Ti3MnPt12 [Im-3m], on the lattice of MnCr3Pt12 by r²SCAN → B<sub>0</sub> 269 GPa
TiCoCu [I4mm] by MACE-MPA-0 (machine-learned potential) → B<sub>0</sub> 172 GPa
ZrPdCuIn [#216] by PET-OMat-S (machine-learned potential) → B<sub>0</sub> 127 GPa
Cr<sub>4</sub>BC [#127] by PET-OMat-S (machine-learned potential) → B<sub>0</sub> 288 GPa
VMoPt<sub>8</sub> [#83] by SevenNet-0 (machine-learned potential) → B<sub>0</sub> 259 GPa
TaRu<sub>2</sub>Al<sub>5</sub> [#139] by MACE-MPA-0 (machine-learned potential) → B<sub>0</sub> 154 GPa
CdB<sub>2</sub>O<sub>4</sub> [#66] by MACE-MPA-0 (machine-learned potential) → B<sub>0</sub> 117 GPa
Zr<sub>10</sub>MnW [#2] by PET-OMat-S (machine-learned potential) → B<sub>0</sub> 91 GPa
NbTaCo<sub>3</sub>Ir [#160] by MACE-MPA-0 (machine-learned potential) → B<sub>0</sub> 272 GPa
Mg<sub>2</sub>PbF<sub>6</sub> [#162] by PET-MAD-S 1.6 (machine-learned potential) → B<sub>0</sub> 75 GPa
TaIr<sub>2</sub>Al<sub>5</sub> [#139], on the lattice of TaCo2Al5 by PET-OMat-S (machine-learned potential) → B<sub>0</sub> 228 GPa
Y2Ta2Rh3 [R-3m] by MACE-MPA-0 (machine-learned potential) → B<sub>0</sub> 73 GPa